- Ga2Rh2Ti in P-3m1: r2SCAN crystallographic density Dx 8.23 g cm⁻³, E_hull (compound itself excluded from the hull) 146 meV/atom, cohesive energy per atom 4.92 eV/atom, density of states at the Fermi energy 0.66 per eV per atom
- Cu2RhTh2 in Cmcm, (010) surface: RPBE non-dissociative N2 adsorption energy with the RPBE functional -0.24 eV
- BiSbO2S in P2_1/m: evGW0 theoretical bandgap 2.46 eV
- Ga2SrTe4 in I422: r²SCAN+rVV10 crystallographic density Dx 5.38 g cm⁻³, E_hull (compound itself excluded from the hull) 11 meV/atom, cohesive energy per atom 3.44 eV/atom
- AlMn3 in I4/mmm, (112) surface: r2SCAN specific surface energy 1.68 J/m²
- hafnium oxide in Pca2_1, (111) surface, another cut: r2SCAN (remark: may be polar) specific surface energy 1.65 J/m²
- WTa2Al2MgN6 in Cmcm: DD-RSH-CAM with spin-orbit coupling theoretical bandgap 1.41 eV
- RbLi6(BO3)2F in Pnma: r2SCAN formation energy -2.47 eV/atom
- AgY3SiSe7 in R3: r²SCAN+rVV10, without spin-orbit coupling, averaged at 300 K, over all directions avg. mh* 1.18 m0
- HfAsSe in P4/nmm: r²SCAN+rVV10 modulus of rigidity 44 GPa, Young modulus 118 GPa
- PtTe3 in P-3m1: r²SCAN+rVV10 exfoliation energy normalised by in-plane area 24.1 meV Å⁻², non-dispersion part of the exfoliation energy 5.5 meV Å⁻²
- ZnTa2O6 in P42/mnm, (100) surface, slab: large: the study of adsorption in HSE06 (starting from r²SCAN's structures) HSE06 adsorption energy of OH 1.91 eV
- Bi6O8S in R-3: a fit to the RPA's screening (on r²SCAN's bands) inverse screening length μ 1.25 Å⁻¹
- Mg8Be8PbSn15P32 in I-4: r²SCANh net magnetic moment μ 0.00 μB/atom
- HfGe in P2_13: r2SCAN crystallographic density Dx 11.00 g cm⁻³, E_hull (compound itself excluded from the hull) 214 meV/atom, cohesive energy per atom 5.60 eV/atom, density of states at the Fermi energy 0.75 per eV per atom
- GaRbSe2 in I4/mcm: the study of doping limits (r²SCAN, against HSE06's band edges) n-type doping limit below the CBM 1.32 eV